First-principles data

intermetallic Pd4Au3Al (space group Fmmm, no. 69) by SG4 (remark: doubtful: the average over energy may be far from the value at the Fermi level itself, and can even change the other way) -> DOS within ~0.4 eV of E_F 0.335 states/eV per atom
L12 Pt3In (space group Pm-3m, no. 221), substitutional titanium on the indium site (Ti_In), substituted fraction x = 1/8 by DFT (LDA) -> DOS within ~0.4 eV of E_F 0.659 states/eV per atom
Nb3TeSe (space group Fmm2) by r2SCAN+D3(BJ) (remark: doubtful: the average over energy may be far from the value at the Fermi level itself, and can even change the other way) -> DOS within ~0.4 eV of E_F 0.517 states/eV per atom
Sr2Pd3InGe4 (strontium palladium indium germanide) (space group C222, no. 21) by MS0 -> DOS within ~0.4 eV of E_F 0.412 states/eV per atom
Hf3SSe3Te2 (space group P3m1, no. 156) by MS-PBEl -> DOS within ~0.4 eV of E_F 0.191 states/eV per atom
Sn4Ge3C (space group P-43m, no. 215) by AM05 -> DOS within ~0.4 eV of E_F 0.145 states/eV per atom
ordered ScP0.5As0.5 (space group P6_3/mmc, no. 194), neutral phosphorus vacancy (V_P), 32 atoms/cell by BEEF-vdW -> DOS within ~0.4 eV of E_F 0.317 states/eV per atom
intermetallic SrZnSn2 (space group P2_1/m, no. 11), substitutional gallium on the zinc site (Ga_Zn), 25% Ga-doped by DFT-PBEsol -> DOS within ~0.4 eV of E_F 0.250 states/eV per atom
NbRu2Al (space group Fm-3m), Ag substituting for Nb, 1 in 8 by DFT (r2SCAN) -> DOS within ~0.4 eV of E_F 0.295 states/eV per atom
intermetallic Y2IrNi (space group Fm-3m, no. 225), substitutional hafnium on the yttrium site (Hf_Y), substituted fraction x = 1/16 by r2SCAN+rVV10+SOC -> DOS within ~0.4 eV of E_F 0.553 states/eV per atom
La2Cu3Ge (lanthanum copper germanide) (space group Fmmm, no. 69), neutral lanthanum vacancy (V_La) (next to 8 Cu and 4 Ge), 36 atoms/cell by r2SCAN+D3(BJ) -> DOS within ~0.4 eV of E_F 0.594 states/eV per atom
La7Bi3N2 (lanthanum bismuth nitride) (space group I4/mmm, no. 139), neutral lanthanum vacancy (V_La) (site 3 of 3), 24 atoms/cell by DFT-PBEsol -> DOS within ~0.4 eV of E_F 0.713 states/eV per atom
intermetallic NbMo6 (space group R-3, no. 148) by HSE12 -> DOS within ~0.4 eV of E_F 0.386 states/eV per atom
intermetallic Hf6Ir5Rh (space group P-1, no. 2) by MS-B86bl -> DOS within ~0.4 eV of E_F 0.461 states/eV per atom
HfB2 (space group P-3m1), S substituting for B, 1 in 36 by DFT (r2SCAN) -> DOS within ~0.4 eV of E_F 0.169 states/eV per atom
RuRhZnSn (space group F-43m), Ag substituting for Zn, 1 in 8 by hybrid DFT (HSE06) -> DOS within ~0.4 eV of E_F 0.267 states/eV per atom
intermetallic CoPtNi3Al3 (space group Pm, no. 6), neutral nickel vacancy (V_Ni) (site 1 of 3), 24 atoms/cell by optB88-vdW -> DOS within ~0.4 eV of E_F 0.606 states/eV per atom
BaSrGe3 (barium strontium germanide) (space group C2/c, no. 15), substitutional tin on the germanium site (Sn_Ge) (site 2 of 3), substituted fraction x = 1/18 by DFT-PBEsol -> DOS within ~0.4 eV of E_F 0.478 states/eV per atom
Sc4AuSeS2 (space group P2/m, no. 10), neutral selenium vacancy (V_Se), 32 atoms/cell by AM05 -> DOS within ~0.4 eV of E_F 0.615 states/eV per atom
La6Pd9Au3SiSb11 (space group C222, no. 21) by optB88-vdW -> DOS within ~0.4 eV of E_F 0.387 states/eV per atom
Pd3Te4 (palladium telluride) (space group C2/m, no. 12) by rev-vdW-DF2 -> DOS within ~0.4 eV of E_F 0.518 states/eV per atom
Sb8Se3 (space group C2/m), S substituting for Se (3-fold site), 1 in 9 by MS-PBEl -> DOS within ~0.4 eV of E_F 0.172 states/eV per atom
BaSb3 (barium antimonide) (space group C2/m, no. 12) by r2SCAN+SOC -> DOS within ~0.4 eV of E_F 0.161 states/eV per atom
ZrNbCN (space group P3m1), neutral Zr vacancy, 36-atom cell by DFT (r2SCAN) -> DOS within ~0.4 eV of E_F 0.289 states/eV per atom